Calculated properties

Compound	Symmetry	Method	Result
Ca6GaSn2	P-62m	r2SCAN meta-GGA	mean Bader effective charge Q_B of Ca 1.30 e; mean Bader effective charge Q_B of Ga -2.79 e; mean Bader effective charge Q_B of Sn -2.50 e
BaAgCr2O8	P-1	r2SCAN meta-GGA	mean Bader effective charge Q_B of Ag 1.19 e; mean Bader effective charge Q_B of Ba 1.69 e; mean Bader effective charge Q_B of Cr 2.15 e; mean Bader effective charge Q_B of O -0.90 e
LaPdPtZn	R3m	r2SCAN meta-GGA	mean Bader effective charge Q_B of La 1.61 e; mean Bader effective charge Q_B of Pd -0.73 e; mean Bader effective charge Q_B of Pt -1.21 e; mean Bader effective charge Q_B of Zn 0.33 e
SrYCuTe3	Pnma	r²SCAN+rVV10	mean Bader effective charge Q_B of Sr 1.49 e; mean Bader effective charge Q_B of Y 1.85 e; mean Bader effective charge Q_B of Cu 0.14 e; mean Bader effective charge Q_B of Te -1.16 e
Y2Re3Si5	P4/mnc	r2SCAN meta-GGA	mean Bader effective charge Q_B of Y 1.69 e; mean Bader effective charge Q_B of Re -0.85 e; mean Bader effective charge Q_B of Si -0.16 e
CsLiPaS3	Cmcm	r²SCAN+rVV10	mean Bader effective charge Q_B of Cs 0.82 e; mean Bader effective charge Q_B of Li 0.87 e; mean Bader effective charge Q_B of Pa 2.23 e; mean Bader effective charge Q_B of S -1.30 e
RbLiAmO3	Cmcm	r2SCAN meta-GGA	mean Bader effective charge Q_B of Rb 0.84 e; mean Bader effective charge Q_B of Li 0.87 e; mean Bader effective charge Q_B of Am 2.20 e; mean Bader effective charge Q_B of O -1.30 e
Mg2Rh3Zn	Cmmm	r2SCAN meta-GGA	mean Bader effective charge Q_B of Mg 1.59 e; mean Bader effective charge Q_B of Rh -1.18 e; mean Bader effective charge Q_B of Zn 0.35 e
CsTl2Sc3F12	R-3m	r2SCAN meta-GGA	mean Bader effective charge Q_B of Cs 0.93 e; mean Bader effective charge Q_B of Tl 0.88 e; mean Bader effective charge Q_B of Sc 2.26 e; mean Bader effective charge Q_B of F -0.79 e
LiCa2MnH6	Fm-3m	r2SCAN meta-GGA	mean Bader effective charge Q_B of Li 0.86 e; mean Bader effective charge Q_B of Ca 1.43 e; mean Bader effective charge Q_B of Mn 0.38 e; mean Bader effective charge Q_B of H -0.68 e
BiCrBO5	C2/c	r²SCAN+U	mean Bader effective charge Q_B of Bi 2.10 e; mean Bader effective charge Q_B of Cr 2.05 e; mean Bader effective charge Q_B of B 2.41 e; mean Bader effective charge Q_B of O -1.31 e
Mg2Ru2Ge	P4/mbm	r2SCAN meta-GGA	mean Bader effective charge Q_B of Mg 1.57 e; mean Bader effective charge Q_B of Ru -1.44 e; mean Bader effective charge Q_B of Ge -0.26 e
Sr3ErRhO6	R-3c	r2SCAN meta-GGA	mean Bader effective charge Q_B of Sr 1.58 e; mean Bader effective charge Q_B of Er 2.05 e; mean Bader effective charge Q_B of Rh 1.18 e; mean Bader effective charge Q_B of O -1.33 e
Au5AlSn4	P-1	r2SCAN meta-GGA	mean Bader effective charge Q_B of Au -0.94 e; mean Bader effective charge Q_B of Al 1.75 e; mean Bader effective charge Q_B of Sn 0.74 e
Ta4Nb5Pt2	C2/m	r2SCAN meta-GGA	mean Bader effective charge Q_B of Ta 0.33 e; mean Bader effective charge Q_B of Nb 0.41 e; mean Bader effective charge Q_B of Pt -1.68 e
Ca2LaSnN	P4/mmm	r2SCAN meta-GGA	mean Bader effective charge Q_B of Ca 1.37 e; mean Bader effective charge Q_B of La 1.50 e; mean Bader effective charge Q_B of Sn -2.27 e; mean Bader effective charge Q_B of N -1.96 e
Ba3As2S7	C2/c	r²SCAN+rVV10	mean Bader effective charge Q_B of Ba 1.50 e; mean Bader effective charge Q_B of As 0.82 e; mean Bader effective charge Q_B of S -0.88 e
La4CBiSb	Cmcm	r²SCAN+rVV10	mean Bader effective charge Q_B of La 1.38 e; mean Bader effective charge Q_B of C -1.91 e; mean Bader effective charge Q_B of Bi -1.76 e; mean Bader effective charge Q_B of Sb -1.86 e
Cu2FeAsO6	P1	r²SCAN+U	mean Bader effective charge Q_B of Cu 1.25 e; mean Bader effective charge Q_B of Fe 1.94 e; mean Bader effective charge Q_B of As 2.84 e; mean Bader effective charge Q_B of O -1.21 e
Ni2IrGa3	P4/mmm	r2SCAN meta-GGA	mean Bader effective charge Q_B of Ni -0.33 e; mean Bader effective charge Q_B of Ir -0.94 e; mean Bader effective charge Q_B of Ga 0.53 e
NbSe2Br2	C2/m	r²SCAN+rVV10	mean Bader effective charge Q_B of Nb 1.64 e; mean Bader effective charge Q_B of Se -0.27 e; mean Bader effective charge Q_B of Br -0.55 e
C15H13N3OS2	P-1	r²SCAN+rVV10	mean Bader effective charge Q_B of C 0.22 e; mean Bader effective charge Q_B of H 0.11 e; mean Bader effective charge Q_B of O -1.23 e; mean Bader effective charge Q_B of N -1.31 e; mean Bader effective charge Q_B of S 0.23 e
YMoB3	P2_1/m	r2SCAN meta-GGA	mean Bader effective charge Q_B of Y 1.53 e; mean Bader effective charge Q_B of Mo 0.66 e; mean Bader effective charge Q_B of B -0.73 e
Ni4Zn3Al	P4/mmm	r2SCAN meta-GGA	mean Bader effective charge Q_B of Ni -0.66 e; mean Bader effective charge Q_B of Zn 0.23 e; mean Bader effective charge Q_B of Al 1.95 e